DFT results

At the hybrid DFT (HSE06) level, Ga on Zr's site in monoclinic ZrO2 (P21/c) (charge +2, spin 3/2, about C1 symmetry, nucleus: O with 3 Zr at 2.06 to 2.14 Å, 4.72 Å from the atom with the most spin) (remark: a lower, rearranged state exists) shows a site-projected net spin of p character (PAW sphere) of 0.056 electrons.
At the hybrid DFT (HSE06) level, sulfur at the oxygen position in α-quartz germanium dioxide (P3121) (charge +1, spin 1/2, about C1 symmetry, nucleus: O with 2 Ge at 1.73 to 1.75 Å, 3.02 Å from the atom with the most spin) (remark: a lower, rearranged state exists) shows a site-projected net spin of p character (PAW sphere) of 0.025 electrons.
According to hybrid DFT (HSE06), lanthanum at the zirconium position neighboring lanthanum at the zirconium position in zircon-type ZrSiO4 (charge +2, spin 2, about C2 symmetry, nucleus: O with 1 Si at 1.67 Å and 2 Zr at 2.24 to 2.32 Å, 5.67 Å from the atom with the most spin, mean of 2 alike) (remark: the defect's images may have set the spin's place) has a site-projected net spin of p character (PAW sphere) of 0.350 electrons.
According to hybrid DFT (HSE06), Hf on Al's site next to Zr on Al's site in alpha-Al2O3 (R-3c) (charge +1, spin 1/2, about C3 symmetry, nucleus: O with 2 Al at 1.86 to 1.87 Å, 1 Hf at 2.13 Å and 1 Zr at 2.18 Å, 2.18 Å from the atom with the most spin, mean of 3 alike) has a site-projected net spin of p character (PAW sphere) of 0.016 electrons.
According to hybrid DFT (HSE06), Ca on Y's site next to N on O's site in cubic Y2O3 (Ia-3) (charge +2, spin 1, on the Y site with 6 O at a mean 2.28 Å, about C1 symmetry, nucleus: O with 4 Y at 2.28 to 2.31 Å, 2.89 Å from the atom with the most spin) has a site-projected net spin of p character (PAW sphere) of 0.021 electrons.
At the hybrid DFT (HSE06) level, C on O's site next to interstitial K in alpha-quartz SiO2 (P3221) (charge +1, spin 1, about C1 symmetry, nucleus: O with 2 Si at 1.62 to 1.63 Å and 1 K at 3.21 Å, 2.74 Å from the atom with the most spin) shows a site-projected net spin of p character (PAW sphere) of 0.018 electrons.
At the hybrid DFT (HSE06) level, hafnium at the aluminum position neighboring boron at the aluminum position in AlN (aluminum nitride) (charge 0, spin 1/2, about C1 symmetry, nucleus: N with 1 B at 1.58 Å, 2 Al at 1.94 to 1.95 Å and 1 Hf at 2.09 Å, 2.09 Å from the atom with the most spin) shows a site-projected net spin of p character (PAW sphere) of 0.012 electrons.
According to hybrid DFT (HSE06), Sc on Hf's site next to Ta on Hf's site in HfO2 (Pca21) (charge +1, spin 1/2, about C1 symmetry, nucleus: O with 3 Hf at 2.04 to 2.15 Å, 2.75 Å from the atom with the most spin) (remark: the electron may be partly the host's own) has a site-projected net spin of p character (PAW sphere) of 0.023 electrons.
At the hybrid DFT (HSE06) level, cobalt at the titanium position in rutile titanium dioxide (P42/mnm) (charge +1, spin 1, about C1 symmetry, nucleus: O with 3 Ti at 1.93 to 1.98 Å, 2.81 Å from the atom with the most spin) (remark: this charge is never the stable one) shows a site-projected net spin of p character (PAW sphere) of 0.016 electrons.
According to hybrid DFT (HSE06), yttrium at the zirconium position neighboring aluminum at the hafnium position in HfZrO4 (HZO) (Pc) (polar orthorhombic phase, Hf and Zr in alternate (001) planes, charge -1, spin 1/2, about C1 symmetry, nucleus: O with 1 Al at 1.98 Å, 1 Hf at 2.05 Å and 1 Zr at 2.21 Å, 2.47 Å from the atom with the most spin) (remark: this charge is never the stable one) has a site-projected net spin of p character (PAW sphere) of 0.093 electrons.
According to hybrid DFT (HSE06), gold at the gallium position in monoclinic gallium oxide (charge +1, spin 1/2, on the Ga site with 6 O at a mean 2.00 Å, about C1 symmetry, nucleus: O with 3 Ga at 1.87 to 2.05 Å and 1 Au at 2.25 Å, 2.25 Å from the atom with the most spin) has a site-projected net spin of p character (PAW sphere) of 0.165 electrons.
According to hybrid DFT (HSE06), Ge on La's site in hexagonal La2O3 (P-3m1) (charge 0, spin 1/2, about C3v symmetry, nucleus: O with 5 La at 2.39 to 2.84 Å, 3.39 Å from the atom with the most spin, mean of 3 alike) (remark: this charge is never the stable one) has a site-projected net spin of p character (PAW sphere) of 0.005 electrons.
According to hybrid DFT (HSE06), a substitutional selenium dopant neighboring a substitutional nitrogen dopant in Si (silicon) (charge 0, spin 1/2, about C3v symmetry, nucleus: N with 3 Si at 1.83 Å, part of the defect, 4.56 Å from the atom with the most spin) (remark: the cell is far too small for this state; sensitive to the k-mesh) has a site-projected net spin of p character (PAW sphere) of 0.004 electrons.
According to hybrid DFT (HSE06), Al on Si's site next to Hf on Si's site in β-Si3N4 (P63/m) (charge 0, spin 1/2, about Cs symmetry, nucleus: N with 3 Si at 1.75 to 1.77 Å, 2.83 Å from the atom with the most spin, mean of 2 alike) has a site-projected net spin of p character (PAW sphere) of 0.076 electrons.
At the hybrid DFT (HSE06) level, cobalt at the boron position in zinc-blende boron nitride (charge +1, spin 1/2, about Cs symmetry, nucleus: N with 4 B at 1.54 to 1.57 Å, 3.96 Å from the atom with the most spin) shows a site-projected net spin of p character (PAW sphere) of 0.011 electrons.
At the hybrid DFT (HSE06) level, Ag on Mg's site in MgO (Fm-3m) (charge +2, spin 1/2, about D4h symmetry, nucleus: O with 5 Mg at 2.11 to 2.13 Å and 1 Ag at 2.17 Å, 2.17 Å from the atom with the most spin, mean of 2 alike) shows a site-projected net spin of p character (PAW sphere) of 0.214 electrons.